We ran transition-state theory on RPBE//r2SCAN+rVV10 on the reaction O-SiHMe(OEt)* + H2O → O-SiHMe(OH)* + EtOH (co-reactant's ligand exchange; following O-H* + SiHMe(OEt)2 → O-SiHMe(OEt)* + EtOH; the grafted Si is bonded to one O of the surface) on (101) surface of α-cristobalite SiO₂ with 4.9 Q³ silanols per nm² (1.63 nm² surface cell) (remark: r2SCAN+rVV10 missed its lab check on barriers; a higher saddle may lie on the way) and found that its base-10 logarithm of the forward reaction rate (s⁻¹ per vacant site) for the gaseous reactant at 1 Torr and 100 °C is -13.1, its base-10 logarithm of the forward reaction rate (s⁻¹ per vacant site) for the gaseous reactant at 1 Torr and 200 °C is -10.3, its base-10 logarithm of the forward reaction rate (s⁻¹ per vacant site) for the gaseous reactant at 1 Torr and 300 °C is -8.5, its base-10 logarithm of the forward reaction rate (s⁻¹ per vacant site) for the gaseous reactant at 1 Torr and 400 °C is -7.2, its decadic logarithm of the unimolecular rate constant (s⁻¹) for reaction of the adsorbed complex at 100 °C is -5.6 and its decadic logarithm of the unimolecular rate constant (s⁻¹) for reaction of the adsorbed complex at 200 °C is -2.0.